{"compound": "GdZnAsO", "space_group": "P4/nmm", "system": "(101) surface, ending in As over ZnO", "method": "r2SCAN meta-GGA", "theoretical surface band gap [eV]": 1.09}
{"compound": "MgN₄Ta₂(1 0 0) surface", "space_group": "Cmcm", "system": "top layer 0.5 N (out of MgN4Ta2), then MgTa2N3.5 (out of MgN4Ta2) and MgN4Ta2", "method": "r2SCAN meta-GGA", "theoretical surface band gap [eV]": 0.66}
{"compound": "NdPS(0 0 1) surface", "space_group": "Pnma", "system": "top layer S, then S and Nd", "method": "r2SCAN meta-GGA", "remark": "4f levels left out", "theoretical surface band gap [eV]": 0.49}
{"compound": "Cs₃SbS₄·H₂O(0 1 0) surface", "space_group": "P2₁/c", "system": "top layer half a plane of S, then Cs, Cs, H, Cs, HO, 3 S, Sb, Sb, 3 S, HO, Cs, H, Cs, Cs and 2 S", "method": "r2SCAN+rVV10", "theoretical surface band gap [eV]": 2.42}
{"compound": "double perovskite Ca₂INaO₆(0 1 0) surface", "system": "top layer O, then O", "method": "r2SCAN meta-GGA", "theoretical surface band gap [eV]": 3.09}
{"compound": "chalcopyrite AgAlS2", "space_group": "I-42d", "system": "(110) surface, ending in S over AgAl", "method": "r2SCAN meta-GGA", "theoretical surface band gap [eV]": 2.50}
{"compound": "CaAlF5", "space_group": "P21/c", "system": "(011) surface, ending in half a plane of F over F", "method": "r2SCAN meta-GGA", "theoretical surface band gap [eV]": 7.12}
{"compound": "α-ErLiO₂(1 0 3) surface", "system": "top layer Li, then O and O", "method": "r2SCAN meta-GGA", "remark": "4f levels left out", "theoretical surface band gap [eV]": 3.62}
{"compound": "Sr2PtIrO6", "space_group": "C2/m", "system": "(31-1) surface, ending in O over O, O and Sr", "method": "r2SCAN meta-GGA", "theoretical surface band gap [eV]": 0.31}
{"compound": "ordered Mg₀.₇₅Cd₀.₂₅Te(1 0 0) surface", "space_group": "P-43m", "system": "top layer half a plane of Mg, then 2 Te", "method": "r2SCAN+rVV10", "theoretical surface band gap [eV]": 1.63}
{"compound": "dibarium silicide(1 0 1) surface", "space_group": "Pnma", "system": "top layer BaSi, then Ba", "method": "r2SCAN meta-GGA", "theoretical surface band gap [eV]": 0.16}
{"compound": "MnO₅Se₂(1 1 0) surface", "space_group": "C2/c", "system": "top layer Se, then O", "method": "r2SCAN+U", "theoretical surface band gap [eV]": 2.76}
{"compound": "lutetium disilicate(0 1 1) surface", "space_group": "P2₁/c", "system": "top layer O, then Lu, O and O", "method": "r2SCAN meta-GGA", "theoretical surface band gap [eV]": 4.62}
{"compound": "CuGaTeS", "space_group": "Cc", "system": "(010) surface, ending in Cu over TeS", "method": "r2SCAN meta-GGA", "theoretical surface band gap [eV]": 0.92}
{"compound": "NNa₅O₄W(1 1 0) surface", "space_group": "Cmc2₁", "system": "top layer NaO, then NaO and NaWO", "method": "r2SCAN meta-GGA", "theoretical surface band gap [eV]": 2.57}
{"compound": "Ag₄P₂S₇(1 1 -1) surface", "space_group": "C2/c", "system": "top layer Ag, then S", "method": "r2SCAN meta-GGA", "theoretical surface band gap [eV]": 2.19}
{"compound": "Al₂Ba₂S₅(0 1 0) surface", "space_group": "C2/c", "system": "top layer S, then 2 S", "method": "r2SCAN+rVV10", "theoretical surface band gap [eV]": 3.18}
{"compound": "Ca₂Mn₃O₈(3 1 -1) surface", "space_group": "C2/m", "system": "top layer 2 O, then Mn", "method": "r2SCAN+U", "theoretical surface band gap [eV]": 1.37}
{"compound": "orthorhombic calcium titanium trioxide(1 0 0) surface", "space_group": "Pnma", "system": "top layer 2 O, then Ca", "method": "r2SCAN meta-GGA", "theoretical surface band gap [eV]": 2.59}
{"compound": "Cd3Tl2Sb3", "space_group": "C2/m", "system": "(010) surface, ending in Cd3Tl2Sb3 over Cd3Tl2Sb3", "method": "r2SCAN+rVV10", "theoretical surface band gap [eV]": 0.27}
{"compound": "LiEu4(CN2)3I3", "space_group": "P63/mmc", "system": "(11-22) surface, ending in half a plane of Eu over half a plane of I, half a plane of N, half a plane of LiC, half a plane of N, half a plane of I, half a plane of Eu and N", "method": "r2SCAN meta-GGA", "theoretical surface band gap [eV]": 0.47}
{"compound": "AgO₈S₂V(10-14) surface", "space_group": "R-3", "system": "top layer O, then O and O", "method": "r2SCAN+U", "theoretical surface band gap [eV]": 1.68}
{"compound": "Bi₂O₆Se(1 1 0) surface", "space_group": "Ccce", "system": "top layer O, then Bi", "method": "r2SCAN meta-GGA", "theoretical surface band gap [eV]": 2.74}
{"compound": "MnSO4", "space_group": "Cmcm", "system": "(110) surface, ending in O over S and 2 O", "method": "r2SCAN+U", "theoretical surface band gap [eV]": 3.99}